Ni2Ir5Fe2Si [P4/mmm] | PBEsol+SOC | average DOS within approximately ±0.2 eV of the Fermi level 1.147 states/eV per atom
CdCu2GeSe3Te [Cm] | PET-MAD-S 1.6 (machine-learned potential) | min. optical phonon freq. at Γ (imag. as negative) 45.62 cm⁻¹
cubic Mn7LaO12 | PET-OMat-S (machine-learned potential) | average volume per atom 10.9 Å³/atom
PtCdSi [Pnma] | r2SCAN meta-GGA | average DOS within approximately ±0.4 eV of the Fermi level 0.301 states/eV per atom
KNCO [R3m] | PET-MAD-S 1.6 (machine-learned potential) | min. optical phonon freq. at Γ (imag. as negative) 117.0 cm⁻¹
MgSe2 [P-3m1] | r2SCAN meta-GGA (remark: doubtful: it includes the strain energy of another functional's geometry) | total energy with respect to the Pa-3 structure 498.7 meV/atom
Ni3Cd [I4/mmm], spins ferromagnetic | DFT (PBEsol) | net spin moment 0.22 μB per atom
Hf3TiS8 [R-3m] | DD-PBE0 | computed energy gap 1.10 eV
CaInI3 [Cmcm] | HSE06 hybrid DFT | computed smallest direct gap 3.682 eV
Ni2RhIr7 [P3m1], -3% uniaxial strain parallel to [0001] | r2SCAN meta-GGA | E_strain 16.33 meV/atom | uniaxial stress (tension positive) -13.42 GPa
Sr2FeCuP2 [P-6m2] | r2SCAN meta-GGA (remark: not the ground state) | v_t (polycrystal) 3.042 km s⁻¹ | Θ_D (elastic) 362.1 K
Fe3Cd [Pm-3n] | DFT (PBEsol) | enthalpy of formation 0.39 eV per atom
SnCdAg2Se3Te [Ama2] | r2SCAN meta-GGA | average DOS within approximately ±0.4 eV of the Fermi level 0.295 states/eV per atom | relative energy vs. Cm ordering 53.83 meV/atom
PdNiPt2Zr4 [Pm], (001) in-plane biaxial strain of +1.6%, no out-of-plane cell relaxation | r2SCAN meta-GGA | average DOS within approximately ±0.2 eV of the Fermi level 0.723 states/eV per atom | E_strain 10.55 meV/atom | direction-averaged in-plane stress σ_ip (positive for tension) 5.515 GPa
PbGeGa2F10 [C2] | DFT (PBEsol) | electron effective mass 0.61 m_0
TlLiZnS2 [I-4m2] | r2SCAN meta-GGA | second-order elastic constant C13 23.43 GPa | second-order elastic constant C33 55.97 GPa | second-order elastic constant C44 6.32 GPa | ν (Hill average) 0.336 | isotropic aggregate V_P 3.257 km s⁻¹ | v_t (polycrystal) 1.621 km s⁻¹